Computed values

Crystal; Space group; Theory; Result
monoclinic Sc4Zn2Al5; P2/m; DFT (r2SCAN); "imaginary part of the interband dielectric function at 3 eV 12; imaginary part of the interband dielectric function at 5 eV 10"
hexagonal Y3Mg2Pd3; P6_3/mcm; DFT (r2SCAN); "imaginary part of the interband dielectric function at 0.5 eV 69; imaginary part of the interband dielectric function at 0.75 eV 65; imaginary part of the interband dielectric function at 1 eV 52; imaginary part of the interband dielectric function at 1.25 eV 33; imaginary part of the interband dielectric function at 1.5 eV 19; imaginary part of the interband dielectric function at 2 eV 15"
tetragonal Zr3Au2In; P4/mmm; DFT (r2SCAN); total spin moment (SOC included) 0.09 μB per formula unit
C12H9ClMnN8; P-1; r²SCAN+rVV10; "modulus of elasticity in shear 4.8 GPa; Young's modulus 13.1 GPa; Poisson ratio (ν) 0.35; density ρ 1.75 g/cm^3; bulk modulus of elasticity 13.7 GPa; A_U 3.7"
monoclinic AgAu6Al2; C2/m; DFT (r2SCAN); ρλ figure of merit along the worst transport axis 15.6 ×10⁻¹⁶ Ω m²
tetragonal CsK2FeCl5; I4/mcm; r²SCAN+U+rVV10; ΔH_f -1.93 eV/atom
monoclinic CuAuI2; Pm; hybrid DFT (HSE06); computed E_g 1.09 eV
RbAg4Br7; Immm; r²SCAN+rVV10; "wavelength of the reflectance dip 550 nm; reflectance R(λ_dip) 0.0 %"
Ni2CuBi4; Cmcm; r²SCAN+rVV10; D(E_F) with spin-orbit interaction 0.28 per eV per atom
monoclinic LiTl3Np2Te6; C2/m; r²SCAN+rVV10; "E above hull 49 meV/atom; cohesive energy (E_coh) 3.63 eV/atom; density ρ 7.62 g/cm^3; DFT+SOC formation energy -0.798 eV/atom"
tetragonal FrNbF6; P4_2/mcm; hybrid DFT (HSE06); "computed min. direct gap 7.60 eV; computed electronic band gap E_g with SOC included 7.03 eV; computed direct gap E_g,dir with spin-orbit coupling included 7.05 eV"
monoclinic K3NaCr2O8; C2/c; DFT (r2SCAN); "density-of-states mass of conduction electrons 7.2 m_e; effective conduction band density of states (300 K) 4.8e+20 per cm³; energy difference between the first and second conduction bands 0.01 eV; hole effective mass 10 m_e; density-of-states mass m_d* for holes 16 m_e; effective density of states for holes at T = 300 K 1.6e+21 per cm³"
Y2Pd4ZnAl3; P-4m2; DFT (r2SCAN); "width of the hyperbolic frequency range 0.00 eV; interband ε_2 averaged over 800–2500 nm 32"
monoclinic BaLaAuTe3; P2_1/m; r²SCAN+rVV10; electron effective mass m* 0.46 m_e
trigonal TiCr3Ge2C2; P3m1; DFT (r2SCAN); "ρλ figure of merit along the worst transport axis 35.5 ×10⁻¹⁶ Ω m²; charge-current spin polarization P_j 16 %"
LaAuZn2Si; Imm2; DFT (r2SCAN); "modulus of elasticity in shear 46.8 GPa; Young's modulus 121 GPa; Poisson ratio (ν) 0.29; density ρ 8.48 g/cm^3; bulk modulus of elasticity 96.8 GPa; A_U 0.43"